Computed values

DFT-LDA predicts that trigonal Zn$_{2}$GeTe$_{3}$ (P3m1, trigonal) has a formation enthalpy of -0.15 eV per atom.
DFT (PBE) predicts that trigonal AgPtCu (P3m1, trigonal) has a V/N of 15.1 Å^3/atom.